Calculated properties

At the r2SCAN (VASP) level, interstitial He atom at a coherent twin interface on the (111) plane of cubic GaAs in F-43m (a rotation twin, charge 0, relative to its lowest site in the bulk) (remark: not checked against measurements) shows a site energy (0.1 Å from the fault's middle towards the anion face, beside 3 Ga and 3 As) of -0.192 eV, a site energy (2.9 Å from the fault's middle towards the cation face, beside 4 Ga) of 0.006 eV, a site energy (6.2 Å from the fault's middle towards the anion face, beside 4 As) of 0.183 eV and a site energy (7.0 Å from the fault's middle towards the cation face, beside 4 As) of 0.183 eV. According to r2SCAN (VASP), substitutional V on the Si site at the (4,1) stacking fault on the (0001) plane in hexagonal SiC in P6_3mc (4H structure, Zhdanov symbol written toward the silicon face, +1 charge state, energy zero at its cubic site in the bulk on the lower-energy side of the polar stacking fault) (remark: not checked against measurements; uncertain by about 0.005 eV from the potential step across the fault) has a site energy (0.3 Å from the fault's middle towards the cation face, in cubic stacking) of 0.085 eV, a site energy (2.2 Å from the fault's middle towards the anion face, in cubic stacking) of 0.036 eV, a site energy (2.8 Å from the fault's middle towards the cation face, in hexagonal stacking) of 0.114 eV, a site energy (4.7 Å from the fault's middle towards the anion face, in cubic stacking) of 0.002 eV and a site energy (10.4 Å from the fault's middle towards the cation face, in hexagonal stacking) of 0.082 eV. According to HSE06 on r2SCAN geometries (VASP), Si on Al's site at the intrinsic stacking fault on (111) in AlP in F-43m (charge +1, relative to its site in the bulk on the polar fault's lower-energy side) (remark: not checked against measurements; uncertain by about 0.005 eV from the potential step across the fault) has a site energy (0.4 Å from the fault's middle towards the cation face, in hexagonal stacking) of 0.056 eV, a site energy (2.8 Å from the fault's middle towards the anion face, in hexagonal stacking) of 0.084 eV and a site energy (3.6 Å from the fault's middle towards the cation face, in cubic stacking) of 0.009 eV. At the PBEsol on rescaled r2SCAN geometries (VASP) level, In substituting for Ge at the (111) coherent twin boundary in cubic Ge in Fd-3m (net charge -1, measured from its energy on the bulk site) (remark: not checked against measurements) shows a site energy (1.2 Å from the fault's middle, in hexagonal stacking) of -0.016 eV and a site energy (2.1 Å from the fault's middle, in cubic stacking) of 0.005 eV. At the PBEsol on rescaled r2SCAN geometries (VASP) level, Sb on Si's site at the I3 (T2) stacking fault on (0001) in Si in P63/mmc (charge +1, relative to its site in the bulk) (remark: not checked against measurements) shows a site energy (1.2 Å from the fault's middle, in hexagonal stacking) of -0.008 eV and a site energy (2.0 Å from the fault's middle, in cubic stacking) of 0.034 eV. At the HSE06 on r2SCAN geometries (VASP) level, C_Ga at the (111) intrinsic stacking fault in cubic GaP in F-43m (charge q = +1, vs. the same site in the bulk on the polar fault's lower-energy side) (remark: not checked against measurements; uncertain by about 0.005 eV from the potential step across the fault) shows a site energy (0.4 Å from the fault's middle towards the cation face, in hexagonal stacking) of 0.016 eV, a site energy (2.8 Å from the fault's middle towards the anion face, in hexagonal stacking) of 0.073 eV and a site energy (3.6 Å from the fault's middle towards the cation face, in cubic stacking) of -0.030 eV. At the r2SCAN (VASP) level, Os on Al's site at the intrinsic stacking fault on (111) in Al in Fm-3m (relative to its site in the bulk) (remark: not checked against measurements; the reference site may not be converged) shows a site energy (1.2 Å from the fault's middle, in hexagonal stacking) of 0.086 eV, a site energy (3.5 Å from the fault's middle, in cubic stacking) of 0.144 eV, a site energy (5.8 Å from the fault's middle, in cubic stacking) of -0.088 eV and a site energy (10.4 Å from the fault's middle, in cubic stacking) of -0.049 eV. According to HSE06 on r2SCAN geometries (VASP), Bi on P's site at the intrinsic stacking fault on (111) in InP in F-43m (charge 0, relative to its site in the bulk) (remark: not checked against measurements) has a site energy (0.4 Å from the fault's middle towards the anion face, in hexagonal stacking) of -0.004 eV and a site energy (3.0 Å from the fault's middle towards the cation face, in hexagonal stacking) of -0.006 eV. According to RPBE on rescaled PBEsol geometries, the solute In on the (0001) surface of Ru in P63/mmc (unreconstructed, with the B step (close-packed, with a triangular microfacet), on the vicinal (01-19) surface with terraces 10.5 Å wide on average, between A and B steps in turn, one In per 8.1 Å of step, relative to In in place of a top-layer Ru atom in the terrace's middle) (remark: not checked against measurements) has a site energy (in place of a step-edge Ru atom) of -0.22 eV, a site energy (in place of a top-layer Ru atom at the step's foot) of 1.50 eV, a site energy (attached to the step as an adatom, with the extra Ru atom at the bulk's energy) of 0.06 eV and a site energy (as an adatom on the terrace, with the extra Ru atom at the bulk's energy) of 0.55 eV.